Within DFT-r2SCAN, GaZnAu2 (space group #123) is found to have a spectral width of the indefinite-permittivity range of 0.00 eV and an avg. Im ε_inter for λ from 800 to 2500 nm of 54.

Within r2SCAN+rVV10, AlFeCs2Se4 (space group #5) is found to have a formation energy of -1.14 eV atom⁻¹.